Computed values

At the DFT-HSE06 level, monoclinic GaTe shows a calculated band gap E$_g$ of 1.7 eV. When GaTe (C2/m) is measured, the band gap is 1.8 eV (layered, 0 K).

At the DFT-r2SCAN level, interstitial H in CoNiBeGe (F-43m) shows a binding energy of a single interstitial H atom of -1.37 eV, a volume occupied by a single inserted H atom of 3.7 Å3 and a Δμ$_{tot}$ of the cell upon incorporation of a single H atom of 0.45 μ_B.

At the DFT-r2SCAN level, Ru3Ta7O20 (Cmmm) shows a bulk modulus of 239 GPa.

At the HSE06+D3 level, LiCu$_2$PSe$_4$ (I$\bar{4}$, #82) shows a calculated band gap E$_g$ of 1.8 eV.